DFT results

Within DFT-PBE, zinc-blende InBi ((110) biaxial strain, ε∥ = -2.4%, ε⊥ = 0) is found to have a mean NN distance of 2.917 angstrom, a min. In–1NN distance of 2.917 angstrom and a largest In–ligand distance in the first coordination shell of 2.925 angstrom.
Within DFT-PBEsol, Al6 Ir5 Rh1 (P4/mmm, No. 123) (cell parameters taken from RhCo5Al6) is found to have a mean NN distance of 2.463 angstrom and a ⟨d⟩ from the Ir site to its 8 NNs of 2.474 angstrom.
Within DFT-PBEsol, δ-WN (P-6m2) (+1.8% shear strain between [11-20] and [0001]) is found to have a mean NN distance of 2.168 angstrom, a min. N–1NN distance of 2.168 angstrom and a largest N–ligand distance in the first coordination shell of 2.202 angstrom.
Within DFT-r2SCAN, N3 Nb1 Ti1 V1 (Imm2, No. 44) (applied [100]–[001] shear of +3.38%) is found to have a mean NN distance of 2.065 angstrom, a min. Ti–1NN distance of 2.017 angstrom and a largest Ti–ligand distance in the first coordination shell of 2.141 angstrom.
ordered Al1.5In0.5O3 (R3, No. 146) (cell parameters taken from Al3GaO6) was studied in DFT-PBEsol, where its mean NN distance equals 1.855 angstrom and its ⟨d⟩ from the In site to its 6 NNs equals 2.136 angstrom.
Within DFT-PBE, Ti2Nb3VN6 (Cm) (-3% biaxial strain in the (001) plane, other dimensions held) is found to have a mean NN distance of 2.059 angstrom, a min. N–1NN distance of 2.014 angstrom and a largest N–ligand distance in the first coordination shell of 2.255 angstrom.
Hf5 N6 Zr1 (P2/m, No. 10) (applied [010]–[001] shear of +3.38%) was studied in DFT-PBEsol, where its mean NN distance equals 2.213 angstrom, its min. Hf–1NN distance equals 2.191 angstrom and its largest Hf–ligand distance in the first coordination shell equals 2.286 angstrom.
N5 Sb4 (I4/m, No. 87) was studied in DFT-PBEsol (remark: doubtful), where its mean NN distance equals 2.151 angstrom.
Within DFT (LDA), ordered Sn0.125Si0.375Ge0.5 (P3m1, No. 156) (applied [0001]–[1-100] shear of +4.5%) is found to have a mean NN distance of 2.408 angstrom, a min. Sn–1NN distance of 2.519 angstrom and a largest Sn–ligand distance in the first coordination shell of 2.576 angstrom.
ordered Ta0.25Nb0.75C (Imm2, No. 44) (cell parameters taken from TaNb3N4) was studied in DFT-r2SCAN, where its mean NN distance equals 2.226 angstrom and its ⟨d⟩ from the C site to its 6 NNs equals 2.230 angstrom.
Within DFT-PBE, YGa3N4 (Cmmm) (on the lattice of YSc3N4) is found to have a mean NN distance of 2.255 angstrom and a ⟨d⟩ from the Ga site to its 6 NNs of 2.284 angstrom.
ordered InP0.5As0.5 (P-4m2, No. 115) (under uniaxial strain of +3% in the [100] direction, other dimensions fixed) was studied in DFT-PBE, where its mean NN distance equals 2.631 angstrom, its min. P–1NN distance equals 2.610 angstrom and its largest P–ligand distance in the first coordination shell equals 2.634 angstrom.